the reaction AlHCl* → AlCl* + H* on Al/Cu-terminated θ-CuAl2(101) / rev-vdW-DF2 / d(Al–H) at the transition state for the bond being cleaved: 2.15 Å / magnitude of the imaginary vibrational wavenumber at the saddle point, slab kept rigid: 613 cm⁻¹ / net QTAIM charge on the adsorbate in the transition state: -0.34 e / ΔZPE‡ (forward): -0.06 eV